Q: What does r2SCAN+rVV10 give for the reaction Ru(chd)(CO)3 → Ru(chd)(CO)2* + CO (Ru(chd)(CO)3 = tricarbonyl(1,3-cyclohexadiene)ruthenium) at a full inhibitor layer of acetic acid (bound by AcOH + OH* → C2H3O2* + H2O; 3.4 per nm²), less one molecule per cell, on a-SiO2 with an OH site density of 4.1 sites/nm² (1.45 nm² cell) (remark: one patch of a glass that a learned potential made; the slab has a lower form)?
A: The reacting Ru-O distance at the transition state is 2.94 Å and the reacting Ru-C distance at the transition state is 3.23 Å.

Task: estimate the transition-state theory on ωB97M-V//r2SCAN+rVV10 result for tricarbonyl(cycloheptatriene)molybdenum adsorbed on a full inhibitor layer of aniline (bound by aniline + OH* → C6H6N* + H2O; 4.5 per nm²), less one molecule per cell, on a-Al2O3 with an OH site density of 7.2 sites/nm² (1.11 nm² cell, gas at 10 Pa) (remark: not checked against measurements; one patch of a glass that a learned potential made; the slab has a lower form; with estimated vibrations).
Answer: base-10 logarithm of the equilibrium fractional coverage of the intact adsorbate at 250 °C, without reactions -7.3

Q: What does CCSD(T)//ωB97X-D3(BJ) give for the gas-phase electron-impact dissociative ionization e + RuO2(OH) → RuO2⁺ + OH + 2e (remark: not checked against measurements; some of this molecule's thresholds have a large triples correction)?
A: The E_th (thermochemical, 0 K) is 13.13 eV.

Q: What does PBEsol (partly with r2SCAN force constants) + T-matrix give for Cu replacing B in c-boron nitride (charge -2) (remark: not checked against measurements; the defect's scattering is probably a little low; a weak resonance can come from the cell's size; from a small supercell, whose images affect the defect strongly)?
A: The resonant frequency of phonon–defect scattering is 6.3 THz.

Task: estimate the rev-vdW-DF2 result for dissociation of adsorbed CH2NH2 into adsorbed CH2NH and an adsorbed H atom on Si-terminated MnP-type RhSi(011) (axes b < a < c).
Answer: N-H separation at the saddle point for the dissociating bond 1.44 Å, absolute value of the transition-state imaginary frequency, frozen slab 1025 cm⁻¹, q_Bader(ads) at the TS -0.95 e and zero-point energy correction to the forward activation energy -0.20 eV

Q: What does r2SCAN on r2SCAN+rVV10 geometries give for an m-ZrO2 (-101) slab in vacuum (P21/c, 8 cation layers) (with 1 × (O replaced by NH) on each face per 35 Å² cell) (remark: not checked against measurements)?
A: The surface energy γ (mean of both faces, relative to the crystal and free NH3 and H2O at 0 K) is 1.94 J m⁻², the relative energy (references: monoclinic P21/c bulk, free NH3 and free H2O, 0 K) is 536.4 meV per cation and the ΔE_rxn of the bare slab with NH3, evolving H2O, per O exchanged for NH (negative if exothermic) is 1.055 eV.

Q: What does DFT-PBEsol give for Cu self-diffusion along the coincidence interface of Cu(111) with Si-terminated 3C-SiC(111) (matched at 13:9 surface cells, rotated by 13.9°, SiC strained by -1.4% and -1.4%) (remark: the same calculation in r2SCAN missed its lab check; an idealized interface)?
A: The E_a along [-101], with any defect formation energy included is 1.77 eV, the E_a along [1-21], with any defect formation energy included is 1.77 eV and the change in diffusion activation energy from bulk to boundary (direction of lowest activation energy) is -0.30 eV.

Q: What does DFT-r2SCAN give for elemental tantalum (Im-3m) (under a constant hydrostatic pressure of 8 GPa, in tension along [111], other stresses relaxed, stress and strain counted from the hydrostatic state) (remark: past the first instability in r2SCAN)?
A: The lateral strain in the [1-10] direction at 22.5% elongation is -6.3 %, the lateral strain in the [1-10] direction at 25% elongation is -6.8 %, the lateral strain in the [1-10] direction at 27.5% elongation is -7.2 %, the lateral strain in the [1-10] direction at 30% elongation is -7.6 %, the lateral strain in the [1-10] direction at 32.5% elongation is -8.1 % and the lateral strain in the [1-10] direction at 35% elongation is -8.5 %.

Task: estimate the HSE06 ΔSCF on r2SCAN geometries result for a Zn atom (neighbours O at 1.94, 1.97, 2.15 and 2.43 Å; H at 1.66 Å; nearest metal Zn at 2.97 Å; 1.66 Å from the defect) at an O vacancy holding one H (charge -1; as H on metal; the missing O was bonded to 1 In, 1 Ga and 1 Zn; nearest metals In at 2.0 Å, Zn at 2.1 Å, Ga at 2.6 Å, Ga at 3.2 Å and Zn at 3.5 Å) in a-In–Ga–Zn–O with cation ratio In:Ga:Zn = 1:2:1 (remark: not checked against measurements; a learned potential made the glass; metals trap two of the electrons, and in HSE06 such forms are almost never as stable as charge +1; includes a lasting rearrangement of the glass; without the cell's charged background, about 0.2 eV higher per unit of positive charge).
Answer: Zn 2p chemical shift in binding energy, referenced to the average of all Zn sites in the defect-free film 0.23 eV

Q: What does B2GP-PLYP-D3(BJ)//ωB97X-D3(BJ) give for e + AgBr → Ag+ + Br- + e (ion-pair production, gas phase) (remark: not checked against measurements)?
A: The E_th (thermochemical, 0 K) is 7.06 eV.

Q: What does transition-state theory on r2SCAN+rVV10 give for the reaction RuO4 → RuO4* (in which the surface's Si-N bond parts) at a full inhibitor layer of trichloro(propyl)silane (bound by Si(nPr)Cl3 + H* → SiC3H7Cl2* + HCl; 2.6 per nm²), less one molecule per cell, on amorphous Si3N4 film surface with NH2 and NH site densities of 4.3 and 4.3 nm⁻², respectively (1.16 nm² cell, gas at 10 Pa) (remark: not checked against measurements; a structure isn't fully relaxed; from a constrained structure, not a true saddle; its edge-sharing tetrahedra may be unusually reactive; its electronic state is in doubt; one patch of a glass that a learned potential made; the final products' energy is unknown; the slab has a lower form; with estimated vibrations)?
A: The log₁₀ of the net reaction rate per surface site (s⁻¹) at 150 °C, side reactions ignored is -35.5, the log₁₀ of the net reaction rate per surface site (s⁻¹) at 250 °C, side reactions ignored is -28.6 and the log₁₀ of the net reaction rate per surface site (s⁻¹) at 350 °C, side reactions ignored is -23.8.

Q: What does DFT-HSE06 give for C replacing O in ordered Hf0.5Zr0.5O2 (Pc) (polar orthorhombic phase, Hf and Zr in alternate (001) planes, charge +1, spin 1/2, on the O site with 2 Hf and 2 Zr at a mean 2.19 Å, about C1 symmetry, nucleus: Zr with 7 O at 2.04 to 2.27 Å, 4.52 Å from the atom with the most spin) (remark: this charge is never the stable one; the isotropic part lacks core polarization)?
A: The ⁹¹Zr anisotropic hyperfine coupling constant b (A∥ = a + 2b) is -1.07 MHz.

Task: estimate the DFT-r2SCAN result for an O atom (of a hydroxyl; neighbours Zn at 1.98 Å (which has 5 O), Zn at 2.14 Å (5 O), In at 2.36 Å (6 O); H at 0.967 Å; 0.97 Å from the defect) at interstitial H (charge -1; as a hydroxyl; nearest metals Zn at 2.5 Å, Zn at 2.5 Å, Ga at 2.7 Å, In at 2.9 Å and Ga at 3.0 Å) in InGaZnO4 with an amorphous structure (remark: not checked against measurements; a learned potential made the glass; it may ionize in a larger cell; metals trap two of the electrons, and in HSE06 such forms are almost never as stable as charge +1; without the cell's charged background, about 0.2 eV higher per unit of positive charge; with the core hole its sign may differ).
Answer: initial-state O 1s core-level binding energy shift relative to the O average in the defect-free film 0.41 eV and ΔE_B(O 1s, initial state) with respect to the same site in the defect-free cell 0.98 eV

Q: What does rev-vdW-DF2 give for Co/Si-terminated CoSi(100) with one Co atom 4.3 Å below the surface replaced by Ag (remark: this method missed its lab check on pure metals; the clean slab may be magnetic)?
A: The incorporation energy of Ag in place of Co with respect to crystalline Ag and ferromagnetic crystalline Co is 2.85 eV.

Task: estimate the HSE06 on r2SCAN+rVV10 geometries result for polar orthorhombic (Pca21) ZrO2 with Ge on 12.5% of the cation sites, with the dopants filling adjacent cation planes in turn, normal to the polar phase's a axis (stress-free, Zr28Ge4O64 cell, uniform polarization reversal with the polar and spacer layers swapping roles) (remark: not checked against measurements).
Answer: barrier height for polarization switching 28.3 meV per formula unit

Q: What does HSE06 on r2SCAN geometries give for the intrinsic-type stacking fault on the (111) plane of zinc telluride (F-43m) (under 2% tensile biaxial strain in the plane, repeated every 49 Å) (remark: not checked against measurements; a shift away from the gap comes only from the repetition)?
A: The computed band-gap shrinkage is -0.016 eV, the valence-band offset relative to the perfect crystal (positive when the edge is higher) is -0.008 eV and the E_CBM − E_CBM(perfect crystal) is 0.008 eV.

Q: What does PBE0-D3(BJ)/SMD//B3LYP-D4 give for the aqueous cleavage of the Si-N bond of SiF3-NHSiH3 (a cluster model of silicon nitride) by OH⁻ (3 further explicit waters, etchant at 1 mol/L, associative path) (remark: this method missed its lab check)?
A: The ΔG(TS4) vs. separated reactants (Si–N cleavage, 25 °C) is -34.2 kJ mol⁻¹ and the Gibbs free energy change from the separated reactants to the product complex at 25 °C is -86.8 kJ mol⁻¹.

Q: What does transition-state theory on r2SCAN+rVV10 give for the reaction MoO2(acac)2 → C10H13MoO6* + H* (by C-H scission; MoO2(acac)2 = bis(acetylacetonato)dioxomolybdenum) at a full inhibitor layer of acetic acid (bound by AcOH → C2H3O* + O* + ½ H2; 3.9 per nm²), less one molecule per cell, on clean Mo(110) surface (1.54 nm² cell, gas at 10 Pa) (remark: not checked against measurements; assumes that the H is carried off; no path to this product was searched; with estimated vibrations)?
A: The log₁₀ of the net reaction rate per surface site (s⁻¹) at 150 °C, side reactions ignored is -0.7, the log₁₀ of the net reaction rate per surface site (s⁻¹) at 250 °C, side reactions ignored is 1.9 and the log₁₀ of the net reaction rate per surface site (s⁻¹) at 350 °C, side reactions ignored is 3.5.

Q: What does HSE06 (partly with r2SCAN force constants) + T-matrix and Boltzmann transport give for As replacing N in wurtzite aluminium nitride (P63mc) (neutral, 1e20 defects/cm³) (remark: the same calculation in r2SCAN missed its lab check)?
A: The 300 K lattice thermal conductivity k_⊥c is 133 W m-1 K-1 and the lattice contribution to the thermal conductivity in the c direction at 300 K is 133 W m-1 K-1.

Q: What does transition-state theory on optB88-vdW//r2SCAN+rVV10 give for the reaction O-H* + HfCp(NMe2)3 → O-Hf(C5H5)(NMe2)2* + HNMe2 (HfCp(NMe2)3 = (cyclopentadienyl)tris(dimethylamido)hafnium) at a full inhibitor layer of trimethoxy(propyl)silane (bound by Si(nPr)(OMe)3 + H* → SiC5H13O2* + CH4O; 2.5 per nm²), less one molecule per cell, on a-HfO2 with an OH site density of 6.7 sites/nm² (1.19 nm² cell, gas at 10 Pa) (remark: not checked against measurements; one patch of a glass that a learned potential made; with estimated vibrations)?
A: The activation energy for reaction out of the adsorbed state from the Arrhenius equation at 250 °C is 1.50 eV, the lg(k/s⁻¹) for the reaction starting from the adsorbed state, 250 °C is -4.5, the common logarithm of the rate coefficient for the reverse process (per second) at 250 °C is 8.9 and the log10 γ (γ = reaction probability per collision) at 250 °C is -11.9.

Q: What does r2SCAN+rVV10 give for one Kr atom in amorphous SiOCN with 11% H (modelled as Si40O40N18C10H14) (at one cell's lowest site, centred 2.8 Å from the nearest atom of the undisturbed glass, closest contact Kr to H 2.80 Å, at rest) (remark: the glass is a bond-switching model)?
A: The highest harmonic frequency of the guest (host atoms fixed) is 60 cm⁻¹, the 2nd highest harmonic normal-mode frequency of the gas species with the glass network fixed is 40 cm⁻¹ and the 3rd largest harmonic wavenumber of the guest species with the host immobilized is 20 cm⁻¹.

Q: What does RPBE give for a substitutional Fe dopant in face-centered cubic platinum?
A: The site-projected magnetic moment at the solute, μ_solute is 3.3 Bohr magnetons and the difference in total spin moment between the defective and perfect supercells, M(defect) − M(perfect) is 7.3 Bohr magnetons.

Task: estimate the HSE06 on r2SCAN+rVV10 geometries result for tetragonal (P42/nmc) ZrO2 co-doped with Y on 6.25% and Sc on 6.25% of the cation sites, with compensating vacancies on 3.12% of the O sites (stress-free, one quasi-random Zr28Y2Sc2O62 cell) (remark: not checked against measurements; a more distorted form of the stress-free polar phase is lower).
Answer: HOMO energy relative to the polar Pca2_1 phase, anion-aligned -0.15 eV and ΔE_C relative to the polar Pca21 phase (aligned at the anions) 0.33 eV

Q: What does DFT-r2SCAN give for a freestanding 1.07-nm-thick (100)-oriented thin film of copper (Fm-3m) (6 atomic layers, with 7.8 H atoms/nm² adsorbed in an ordered layer on the top face, 300 K, current along [011]) (remark: not checked against measurements)?
A: The width-normalized ballistic conductance at ΔE_F = -0.2 eV is 9.25 G₀/nm, the width-normalized ballistic conductance at ΔE_F = -0.1 eV is 9.70 G₀/nm, the width-normalized ballistic conductance at ΔE_F = +0.1 eV is 11.2 G₀/nm and the width-normalized ballistic conductance at ΔE_F = +0.2 eV is 10.9 G₀/nm.

Q: What does DFT-r2SCAN give for a N–Cl defect pair (N_C–Cl_C) in 4H-carborundum (P63mc) (4H polytype, charge 0, on the C site with 4 Si at 1.88 to 1.90 Å)?
A: The q_Bader(C) for one atom 4.1 Å from the defect center is -2.73 e and the q_Bader(C) for one atom 4.5 Å from the defect center is -2.79 e.

Q: What does DFT-r2SCAN give for an O atom (bonded to 2 In and 1 Ga at 1.85 to 2.12 Å) in amorphous In-Ga mixed oxide with a molar In-to-Ga ratio of 1:1 (defect-free, quenched sample 3) (remark: such values missed their lab check; a learned potential made the glass)?
A: The ¹⁷O quadrupolar coupling constant C_Q is 6.12 MHz and the η_Q is 0.34.

Task: estimate the r2SCAN with HSE06 band edges result for Ge on Nb's site in B-Nb2O5 (C2/c) (remark: the host's gap is unsure; the carriers probably lie mostly on the host's atoms; this method missed its lab check).
Answer: (1+/0) defect level above the top of the valence band 0.62 eV, (1+/0) defect level below the bottom of the conduction band 3.44 eV, (0/1-) defect level above the top of the valence band 1.15 eV and (0/1-) defect level below the bottom of the conduction band 2.91 eV

Q: What does scalar-relativistic r2SCAN give for a two-atom system of uncharged V and Au in free space (lowest electronic state found)?
A: The energy separation of the two lowest-lying electronic configurations found at an internuclear distance of 1.6 Å is 0.66 eV, the energy separation of the two lowest-lying electronic configurations found at an internuclear distance of 1.8 Å is 0.21 eV, the energy separation of the two lowest-lying electronic configurations found at an internuclear distance of 2 Å is 0.03 eV and the energy separation of the two lowest-lying electronic configurations found at an internuclear distance of 2.2 Å is 0.04 eV.

Q: What does r2SCAN+rVV10 give for polar orthorhombic (Pca21) HfO2 with Ca on 3.12% of the cation sites and compensating vacancies on 1.56% of the O sites (stress-free, one quasi-random Hf31CaO63 cell, single domain, axis 1 the long one and 3 along the polarization as counted from fluorite) (remark: not checked against measurements)?
A: The piezoelectric charge constant d33 is -1.9 pm/V, the piezoelectric charge constant d31 is -2.0 pm/V, the piezoelectric charge constant d32 is -2.2 pm/V, the piezoelectric charge constant d15 is -2.2 pm/V, the piezoelectric charge constant d24 is 6.2 pm/V and the piezoelectric strain coefficient d33,f of a laterally clamped film, along c is -3.27 pm/V.

Q: What does transition-state theory with Eckart tunneling on PBE0-D3(BJ)//ωB97X-D3(BJ) give for the gas-phase protolysis Rh(acac)3 + HI → Rh(acac)2I + Hacac (Hacac: acetylacetone (enol), acac: acetylacetonate) (remark: the same calculation in ωB97M-V missed its lab check on rates)?
A: The log₁₀[k_∞(100 °C)/(cm³ molec⁻¹ s⁻¹)] is -23.4, the log₁₀[k_∞(200 °C)/(cm³ molec⁻¹ s⁻¹)] is -21.3, the log₁₀[k_∞(300 °C)/(cm³ molec⁻¹ s⁻¹)] is -19.9 and the log₁₀[k_∞(400 °C)/(cm³ molec⁻¹ s⁻¹)] is -18.9.

Q: What does optB88-vdW//rev-vdW-DF2 give for the reaction SiF2I2* → SiFI2* + F* on Si-terminated C54-TiSi2(111) (remark: the same calculation in rev-vdW-DF2 missed its lab check; a lower path, on which other bonds change too, may exist; only an estimate, as no saddle converged)?
A: The energy barrier for the surface reaction from the adsorbed initial state is 0.77 eV and the apparent activation energy relative to the gas-phase reactant is 0.19 eV.

Task: estimate the r2SCAN+rVV10 result for an inhibitor layer of iodoethane (bound by EtI → C2H4* + I* + ½ H2) on bare Ru(0001) (1.57 nm² cell, 0.6 molecules per nm²) (remark: the first product reacted further).
Answer: workfunction 4.60 eV